Task: estimate the PBEsol on HSE06 geometries result for the Vac<sub>O</sub>-Ga<sub>Hf</sub> complex in hafnium zirconate [Pc, no. 7] (polar orthorhombic phase, Hf and Zr in alternate (001) planes, charge -2, spin 1/2, on the O site with 2 Hf and 1 Zr at a mean 2.11 Å, about C1 symmetry, nucleus: Hf with 6 O at 2.03 to 2.33 Å, 3.3 Å from the atom with the most spin) (remark: hardly checked against measurements for such a metal; the isotropic part lacks core polarization).
Answer: A<sub>iso</sub>(¹⁷⁷Hf) 8.27 MHz and ¹⁷⁷Hf anisotropic hyperfine parameter b (A∥ = a + 2b) 3.29 MHz

Task: estimate the harmonic transition-state theory on rev-vdW-DF2 result for the reaction CH3OH* → CH2OH* + H* on Ru(0001) precovered with 1.9 chd per nm² (1.59 nm² cell, chd: 1,3-cyclohexadiene) (remark: this method missed its lab check on clean surfaces' barriers).
Answer: log10 k<sub>fwd</sub> (s⁻¹) at 200 °C 4.7, log10 k<sub>fwd</sub> (s⁻¹) at 300 °C 6.0, log10 k<sub>fwd</sub> (s⁻¹) at 400 °C 6.9 and log10 of the site-normalized backward rate constant in s⁻¹ at unit coverages, 300 °C 4.7

Task: estimate the r2SCAN+rVV10 on rev-vdW-DF2 geometries result for an ordered monolayer of the thiol C6HF5S (R-SH → RS* + ½ H2, R = pentafluorophenyl) on bare Cu(100) (3.94 molecules per nm², 2 per cell) (remark: not checked against measurements).
Answer: work function of the bare surface 4.69 eV

Q: What does PBE0-D3(BJ)/SMD//B3LYP-D4 with no outer waters and a literature proton hydration energy give for the aqueous-phase conversion of [Pt(C<sub>2</sub>H<sub>4</sub>NO<sub>2</sub>)(H<sub>2</sub>O)<sub>2</sub>]⁺ to [Pt(C<sub>2</sub>H<sub>4</sub>NO<sub>2</sub>)(OH)(H<sub>2</sub>O)] with release of H⁺ (ligand, in any protonation state: glycinate) (remark: the same calculation in ωB97M-V/SMD missed its lab check; the method's mean absolute error on like measurements is 4.1 log units)?
A: The acid ionization constant (pK_a) at 25 °C is 4.2.

Q: What does r2SCAN+rVV10 give for the reaction C2H5* → H* + C2H4(g) (β-hydride elimination; the group's β H atom goes to a surface Al atom that is two bonds from its site) at two neighbouring top atoms (Al-C2H5 and Al-H) on otherwise H-terminated AlN(0001) (θ_H = 0.75 ML, cell area 1.00 nm²) (remark: not checked against measurements)?
A: The activation energy barrier (E<sub>a</sub>) is 1.02 eV, the E<sub>b</sub>,rev referenced to the adsorbed products is 0.02 eV and the effective energy barrier including the desorption step (largest climb from any state to any later state) is 2.12 eV.

Q: What does harmonic transition-state theory on rev-vdW-DF2 give for the dissociation of adsorbed SiH<sub>2</sub>F into adsorbed SiH<sub>2</sub> and F on Pt(111) (remark: this method missed its lab check on barriers; only an estimate, as no saddle converged; further bonds break past the saddle)?
A: The log10 k<sub>fwd</sub> (s⁻¹) at 200 °C is -1.4, the log10 k<sub>fwd</sub> (s⁻¹) at 300 °C is 1.2 and the log10 k<sub>fwd</sub> (s⁻¹) at 400 °C is 3.0.

Task: estimate the TASK result for interstitial H near the interface of SiO<sub>2</sub> with Al<sub>0.25</sub>Ga<sub>0.75</sub>N of either polarity (3.4 Å into the Al0.25Ga0.75N from interface 1, the metal face, (0001), of Al0.25Ga0.75N against SiO2, bonded to 1 N at charge +1, bonded to 2 Al + 1 Ga at charge -1) (remark: one site in one model; shallow levels aren't counted; its depth differs with its charge).
Answer: equilibrium charge state with E<sub>F</sub> = E<sub>VBM</sub> of Al<sub>0.25</sub>Ga<sub>0.75</sub>N 1 e and charge state with the lowest formation energy for E<sub>F</sub> at the CBM of Al<sub>0.25</sub>Ga<sub>0.75</sub>N -1 e

Q: What does LAK with a full core hole on r2SCAN geometries give for an O atom (neighbours In at 2.04 Å (which has 5 O), In at 2.16 Å (5 O), In at 2.17 Å (5 O)) in amorphous In-Zn-O with In:Zn = 2:1 (defect-free, melt-quenched sample 7, broadened by 1 eV, energy scale aligned to the experimental peak of ZnO) (remark: such values missed their lab check; a learned potential made the glass)?
A: The oxygen K-edge photoabsorption onset (defined by σ reaching 0.25 Mb) is 531.24 eV, the O K-edge absorption centroid position in the 528–548 eV window is 538.12 eV, the O K-edge XAS peak position (1st of 3 peaks) is 532.9 eV, the O K-edge photoabsorption peak location (no. 2 of 3) is 537.5 eV and the E<sub>peak</sub> (O K-edge absorption, peak 3 of 3) is 544.4 eV.

Q: What does r2SCAN + harmonic transition-state theory give for S migration by the interstitial mechanism in Ta [P42/mnm] (in the slowest direction, within the (001) plane) (remark: not checked against measurements)?
A: The log10 diffusivity (m²/s, T = 100 °C) is -21.5, the log10 diffusivity (m²/s, T = 400 °C) is -14.5, the log10 diffusivity (m²/s, T = 800 °C) is -11.3, the effective activation energy of diffusivity, −k<sub>B</sub> d(ln D)/d(1/T), at 400 °C is 1.16 eV and the common logarithm of the diffusion frequency factor D₀ in m²/s at 400 °C is -5.8.

Task: estimate the r2SCAN+rVV10 result for the band of the antisymmetric deformation of SiH3 bonded to O (one mode per cell) at the reacting site before the step O-H* + O-SiH3* → (O)2SiH2* + H2 (earlier: SiH3(NiPr2) binds at O-H and loses NiPr2 as HNiPr2) on InGaZnO<sub>4</sub> (amorphous, surface OH: 6.9 nm⁻²) (lateral cell size 1.2 nm²) (remark: not checked against measurements; one small patch, and a learned potential made the glass).
Answer: per-cell infrared absorption intensity for light polarized normal to the surface 1.8 km/mol

Q: What does spin-polarized r2SCAN+rVV10 on geometries relaxed without spin give for a shorted capacitor of polar (Pca21) ZrO2 (001) between Ti-ended TiN(111) electrodes (8 cation planes thick, rock-salt TiN strained to fit the film, abrupt single-domain model, polarization counted from cubic fluorite, with 1/2 H added for each outermost cation at its top interface) (remark: not checked against measurements)?
A: The energy difference between polarization states (up minus down) is -0.16 J m⁻².

Task: estimate the PBEsol result for Ni on the Si site at the (112)[1-10] symmetric tilt grain boundary in C11b WSi<sub>2</sub> (solute coverage of one atom per 0.82 nm²) (remark: not checked against measurements).
Answer: ΔW<sub>sep</sub> per solute atom (Rice-Wang), solute at the most stable site of either fracture surface, negative for embrittlement 0.71 eV

Q: What does rev-vdW-DF2 give for Si<sub>2</sub>H<sub>6</sub> on Si-terminated NbSi<sub>2</sub>(10-12) with 3.9 preadsorbed N(CH<sub>3</sub>)<sub>2</sub> per nm² (simulation cell of 1.53 nm² in the surface plane) (remark: a rough estimate, and no saddle)?
A: The ΔE<sub>pen</sub> of the molecule through the layer, relative to the free gas-phase molecule is 0.13 eV.

Task: estimate the RPBE//r2SCAN+rVV10 result for the reaction Al* + 3 F* + PEt3(g) → Al vacancy + AlF3(PEt3)(g) at a top Al atom (originally bonded to 5 F) on five-coordinate site of α-AlF<sub>3</sub>(01-12) (lateral cell area of 1.92 nm²) (remark: not checked against measurements).
Answer: overall ΔE per removed atom 1.88 eV

Q: What does r2SCAN+rVV10 on r2SCAN geometries give for one impact of a neutral 35 eV Ar atom on bare amorphous Al2O3 (incident along the normal, on a line that passes 0.79 Å from O 0.6 Å below the top and 0.88 Å from Al 1.2 Å below the top, slab at 0 K) (remark: not checked against measurements; one trajectory, not a mean; a learned potential made the glass)?
A: The ΔE from the pre-impact slab and free projectile to the relaxed slab and everything that left it, at rest is 1.67 eV.

Task: estimate the RPBE//rev-vdW-DF2 result for the cleavage of cyclo[CH(CH<sub>3</sub>)CH<sub>2</sub>CH<sub>2</sub>CH<sub>2</sub>CH<sub>2</sub>]* to cyclo[C(CH<sub>3</sub>)CH<sub>2</sub>CH<sub>2</sub>CH<sub>2</sub>CH<sub>2</sub>]* + H* on HfSi(210), Si termination, with axis lengths b < c < a.
Answer: transition-state level on the energy profile, with the gas-phase reactant as zero 1.63 eV